First-principles data

Q: What does r2SCAN with a full core hole give for an O atom (neighbours Ga at 1.84 Å (which has 4 O), Zn at 2.00 Å (4 O), In at 2.14 Å (6 O), In at 2.36 Å (6 O)) in amorphous In-Ga-Zn-O (In:Ga:Zn = 2:1:3) (pristine structure from quench run 5, 1 eV line broadening, absolute energy scale set by the measured peak of ZnO) (remark: such values missed their lab check; a learned potential made the glass)?
A: The rising-edge energy at 0.25 Mb in the O K-edge absorption spectrum is 532.29 eV, the centroid energy of the O K-edge absorption spectrum between 528 and 548 eV is 538.40 eV, the position of the 1st of 3 absorption peaks at the O K edge is 534.2 eV, the O K-edge absorption peak energy (2nd of 3 peaks) is 537.9 eV and the O K-edge XAS peak energy E_peak (3rd of 3) is 540.9 eV.